## TiPdSi₂ [P4/mmm, tetragonal], +2% biaxial strain in the (001) plane
WC results
remark: doubtful
mean Fermi velocity ⟨vF⟩: 4.285 10⁵ m/s

## CuAg₃ [Pm3̄m, cubic]
LDA results
mean Fermi velocity ⟨vF⟩: 9.652 10⁵ m/s

## L12 FePd₃, at 7.5 GPa
LDA results
remark: doubtful
mean Fermi velocity ⟨vF⟩: 2.486 10⁵ m/s

## Cu₃Ag [Pmm2, orthorhombic]
LDA results
remark: doubtful
mean Fermi velocity ⟨vF⟩: 9.414 10⁵ m/s